Simulation summary

At the TM level, the (001) facet of BaPtGa intermetallic (P2_13) (10.2 Å film) (remark: doubtful: it includes the strain energy of another functional's geometry) shows a surface energy of 0.89 J/m2. At the PBE0 level, Ba2MgH6 (Fm-3m) shows a calculated widest gap near the Fermi level of 4.110 eV and a calculated gap between filled and empty levels of 4.110 eV.